First-principles data

* C10H16N2O3Te4 (space group C2/c): r2SCAN+rVV10 conduction-band effective mass 3.83 mₑ
* Li3AgI4 (space group Amm2): r2SCAN+SOC conduction-band effective mass 0.30 mₑ
* InGa6P4As3 (space group R3m): HLE17 conduction-band effective mass 0.07 mₑ
* C6H6N4O2 (space group P-1), biaxially strained by -2% in the (100) plane: rVV10 (remark: doubtful) conduction-band effective mass 3.46 mₑ
* BeCd6Se5Te2 (space group R3m): DFT (r2SCAN) conduction-band effective mass 0.10 mₑ
* lithium trisilicate (space group Pbcm), -0.8% strain applied along the [100] axis: DFT (PBEsol) conduction-band effective mass 0.54 mₑ
* Sn2SeTe, sheet: rMS-RPBEl (remark: doubtful) conduction-band effective mass 0.11 mₑ
* Na2LiSbS4 (space group I-4), at the lattice parameters of Na2LiSbSe4: DFT (r2SCAN) (remark: doubtful: it relaxed to a cell whose proportions differ from the given one's by over 8%) conduction-band effective mass 0.50 mₑ
* Rb2AgTlF6 (space group C2/m), +1% strain applied along the [100] axis: DFT (r2SCAN) conduction-band effective mass 0.54 mₑ
* LaCu2BiO2Se2 (space group P4mm): DFT (r2SCAN) conduction-band effective mass 0.19 mₑ
* UCdO4 (space group R-3m): DFT (r2SCAN) (remark: doubtful: the result may have an error that comes from the set-up or the analysis) conduction-band effective mass 3.55 mₑ
* Cs4BeAsP (space group R3m): WC conduction-band effective mass 0.30 mₑ
* AlB3P3As (space group Cm): GFN1-xTB (tight binding) conduction-band effective mass 0.11 mₑ
* CaGaF5 (space group C2/m): DFT (PBEsol) (remark: doubtful: it relaxed to a cell whose proportions differ from the given one's by over 8%) conduction-band effective mass 0.58 mₑ
* C10H10Br4N2Pt (space group C2/m): HSE06+D3(BJ) conduction-band effective mass 2.57 mₑ
* Ag4SiGeS6 (space group P1), -2% strain applied along the [100] axis: DFT (r2SCAN) conduction-band effective mass 0.21 mₑ